Formula & Symmetry & Method & Position of the strongest infrared absorption band [cm⁻¹] & Intensity of the strongest IR band [km/mol] & Summed IR intensity ΣI_IR [km/mol] & Highest LO frequency of the IR-active modes [cm⁻¹] \\
\hline
Sr2OSe & P4/nmm & r2SCAN+rVV10 and r2SCAN & 329 & 961 & 1937 & 496 \\
In5As3Se3 & Pmm2 & r2SCAN+rVV10 and r2SCAN & 223 & 438 & 2138 & 248 \\
CHKN4O & P21/c & r2SCAN+rVV10 and r2SCAN & 2809 & 3629 & 5594 & 2928 \\
Rh2O3(II)-type In2O3 & - & r²SCAN & 316 & 522 & 3422 & 608 \\
BiSiSe3 & R-3 & r2SCAN+rVV10 and r2SCAN & 404 & 875 & 1701 & 423 \\
Cd2UO5 & C2/c & r²SCAN & 513 & 1699 & 6504 & 734 \\
AlWO4 & Cmmm & PBEsol+U & 229 & 1595 & 7107 & 855 \\
CaBi2PdO6 & R3 & r²SCAN & 477 & 1307 & 8472 & 650 \\